{"formula": "SrNb₂O₄", "sg": "Pbcm", "xc": "an optimally tuned hybrid (PBE-based)", "tuned share of exact exchange at short range [%]": 11.5, "spread of the Wannier function that it's tuned on [Å²]": 5.37}
{"formula": "Li₂TiF₆ (lithium hexafluorotitanate)", "sg": "P4₂/mnm", "xc": "DFT-HSE06", "magnetic moment [μB/atom]": 0.00}
{"formula": "Cu₂CoSiO₅", "sg": "P2₁", "xc": "r2SCAN+U", "density [g/cm³]": 4.92, "energy above competing phases [meV/atom]": 168}
{"formula": "Ag3Hg2In3Te8", "sg": "P-4", "xc": "r2SCAN+rVV10", "formation energy [eV/atom]": -0.28}